r2SCAN ΔSCF on r2SCAN+rVV10 geometries gives a C atom (bonded to 3 H and Al; one of 2 alike) of intact adsorbed AlMe2Cl on CH₃-capped (101) facet of SiO₂ in the α-cristobalite phase with 4.9 Si–CH₃ bonds per nm² (surface coverage 0.61 nm⁻²) (remark: not checked against measurements) a C 1s XPS chemical shift vs. gas-phase Al(CH3)2Cl (its C bonded to 3 H and Al) of -1.90 eV, an initial-state part of the C 1s shift (relative to C bonded to 3 H and Al in gaseous AlMe2Cl) of -1.05 eV and a final-state (screening) part of the C 1s shift (relative to C bonded to 3 H and Al in gaseous AlMe2Cl) of -0.85 eV.
HSE06 ΔSCF on r2SCAN+rVV10 geometries gives a C atom (bonded to H, O and 2 C) of intact adsorbed AlMe2(OiPr) on hydroxyl-terminated α-Al₂O₃(0001) at a bridging OH coverage of 15.3 nm⁻² (surface coverage 0.73 nm⁻²) (remark: not checked against measurements) an E_B(C 1s) − E_B(C 1s of C bonded to H, O and 2 C in gaseous AlMe2(OiPr)) of -1.40 eV.
RPBE ΔSCF on r2SCAN+rVV10 geometries predicts that a C atom (bonded to 2 H, C and Zn, and to Mo of the surface) of intact adsorbed ZnEt2 on bare Mo(110) slab (surface coverage 0.89 nm⁻²) (remark: not checked against measurements; at best metastable, as a reacted form is lower) has a core-level C 1s binding-energy shift (relative to C bonded to 2 H, C and Zn in gaseous ZnEt2, after adding the adsorbate-free surface's work function) of -1.15 eV.
RPBE ΔSCF on r2SCAN+rVV10 geometries predicts that a C atom (in C9H9O3Ru; bonded to O and Ru; one of 3 alike) of the adsorbed product of the step Ru(dmbd)(CO)3 → C9H9O3Ru* + H* (Ru(dmbd)(CO)3 dissociates at a C-H bond of one of the diene's methyls; dmbd = 2,3-dimethylbutadiene) on bare Ru(0001) (coverage 0.99 per nm²) (remark: not checked against measurements; the product may have lower forms; a charge-transfer final state, so the main line may lie higher) has a C 1s core-level shift (CLS), vacuum-referenced by adding the adsorbate-free surface's work function, from the C with bonded neighbors O and Ru in gaseous Ru(dmbd)(CO)₃ of -1.32 eV.